{"formula": "gas-phase reaction Mo(OtBu)4 → Mo(OH)(OtBu)3 + Me2C=CH2", "xc": "transition-state theory on ωB97M(2)//ωB97M-V", "remark": "not checked against measurements; the functionals disagree widely; a ground state's spin is unsure; the program warned about an electronic state; the products need a change of spin", "log10(k∞/s⁻¹) at 200 °C": -11.7, "log10(k∞/s⁻¹) at 300 °C": -7.2, "log10(k∞/s⁻¹) at 400 °C": -4.1}
{"formula": "O dangling bond (single Ge back-bond) near GeO₂ on Ge(001), model no. 2", "case": "in a-GeO₂ 4.3 Å from interface 2, Fermi energy at the Ge valence-band edge, against the isolated H₂ molecule", "xc": "HSE06 hybrid DFT", "remark": "one site in one model; not checked against measurements", "formation energy starting from the H-saturated site, charge state q = 0 [eV]": 3.09, "formation energy starting from the H-saturated site, charge state q = -1 [eV]": 2.07}
{"formula": "AlH₂(N(CH₃)₃) on the Al/Ni termination of NiAl(110)", "xc": "optB88-vdW//rev-vdW-DF2", "remark": "the same calculation in rev-vdW-DF2 missed its lab check", "formation energy relative to Al(s), CH₄(g), NH₃(g) and H₂(g) [eV]": 0.72}
{"formula": "gaseous InClBr2", "case": "name: dibromochloroindium", "xc": "ωB97M-V//ωB97X-D3(BJ)", "Br 4p AO contribution to the ionized MO (vertical ionization) [%]": 96, "root-mean-square orbital radius r_rms of the electron removed by vertical ionization [Å]": 1.8}
{"formula": "InCl₃ on the clean bixbyite In₂O₃(111) surface", "case": "undissociated, 0.56 molecules/nm²", "xc": "r²SCAN+rVV10", "length of the shortest adsorbate-to-surface Cl-In bond [Å]": 2.75, "length of the shortest adsorbate-to-surface In-O bond [Å]": 2.07, "largest change in d(In–Cl) from the free to the adsorbed molecule [Å]": 0.256}
{"formula": "CH₃C(CH₂)C(CH₃)CH₃/RuAl(100) (Al-terminated)", "xc": "rev-vdW-DF2", "remark": "this method missed its lab check", "formation energy relative to CH₄(g) and H₂(g) [eV]": 3.68}
{"formula": "wurtzite AlN with 16.7% La on the cation sublattice", "case": "(0001) film, biaxial strain ε = -2%, one quasi-random cation arrangement in an Al₄₀La₈N₄₈ cell", "xc": "r²SCAN+rVV10", "remark": "not checked against measurements", "ε_11^S (static, ⊥ c)": 10.96, "low-frequency dielectric constant for E ∥ c, clamped cell": 12.98}
{"formula": "ScAl", "sg": "Pm-3m", "case": "Cl migration by the interstitial mechanism, under 1 bar of Cl2, as if the solution stayed dilute and no compound formed", "xc": "r²SCAN + harmonic transition-state theory", "remark": "not checked against measurements", "log₁₀[Φ/(atoms m⁻¹ s⁻¹)] at 100 °C": -13.2, "log₁₀[Φ/(atoms m⁻¹ s⁻¹)] at 400 °C": 0.7, "log₁₀[Φ/(atoms m⁻¹ s⁻¹)] at 800 °C": 7.2}
{"formula": "reaction Ru(Me-amd)2* → Ru(CH3NC(CH3)NCH2)(Me-amd)* + H* on Ru(10-11)", "case": "Me-amd: N,N'-dimethylacetamidinate", "xc": "rev-vdW-DF2", "length of the breaking C-H bond in the transition state [Å]": 1.54, "modulus of the imaginary harmonic frequency of the transition structure on a rigid slab [cm⁻¹]": 923, "Q_ads^TS (Bader, net) [e]": -0.87, "zero-point energy correction to the forward activation energy [eV]": -0.16}
{"formula": "3-layer InSe with AbbA BccB CaaC stacking", "case": "site letters run upward, cations lowercase and anions uppercase, external field D/ε0 measured along the upward surface normal, nuclei fixed", "xc": "DFT-LDA", "remark": "not checked against measurements", "calculated electronic band gap with a field of 2 V/nm applied [eV]": 0.772}
{"formula": "alpha-tellurium dioxide", "sg": "P4₁2₁2, #92", "case": "yttrium at the tellurium position", "xc": "HSE06 hybrid DFT", "remark": "the host's gap may be too narrow; not checked against measurements", "E(3+/2+) - E_VBM [eV]": 0.35, "E_CBM - E(3+/2+) [eV]": 3.86}
{"formula": "O-vacancy defect near the interface between HfO₂ and Si(001)", "case": "in amorphous HfO₂, 2.7 Å from interface 1 (HfO₂ on the top Si(001) surface), site bonded to 3 Hf", "xc": "HSE06 hybrid DFT", "remark": "one site in one model; this method missed its lab check", "A_iso(177Hf) of the atom with the highest spin population, q = +1 [MHz]": 186.8}
{"formula": "the gas-phase dissociative ionization e⁻ + (SiMe2OMe)2O → CH3Si(O)(CH3)OSi(CH3)2OCH3⁺ (rearranged) + CH3 + 2 e⁻", "case": "parent molecule: 1,3-dimethoxytetramethyldisiloxane", "xc": "ωB97M-V//ωB97X-D3(BJ)", "remark": "not checked against measurements", "thermochemical threshold E_th(0 K) [eV]": 8.78}
{"formula": "2L MoS₂ (R-type, midpoint of the AbA BcB → AbA CaC path)", "case": "out-of-plane pressure of 0.5 GPa, stacking labeled bottom to top, anions in uppercase", "xc": "optB86b-vdW", "remark": "not checked against measurements; sensitive to the choice of valence shells", "enthalpy relative to AbA BcB stacking [meV per unit cell]": 18.50, "interlayer spacing d (between the facing atomic planes) [Å]": 3.091}
{"formula": "amorphous phase of In-Ga-Zn-O with 5:1:3 cation stoichiometry", "case": "O atom (bonded to 2 In, 1 Ga and 1 Zn at 1.96 to 2.53 Å), defect-free, melt-quenched sample 4", "xc": "LAK on r²SCAN geometries", "remark": "such values missed their lab check; a learned potential made the glass; the sign means little, as η is near 1", "nuclear quadrupole coupling constant C_Q of ¹⁷O [MHz]": 2.60}
{"formula": "wurtzite AlN with 16.7% Nd on the cation sublattice", "case": "cell and ions relaxed to zero stress, single Al₄₀Nd₈N₄₈ SQS cell", "xc": "GGA-PBEsol", "c-axis longitudinal speed of sound under open-circuit conditions [km/s]": 8.41}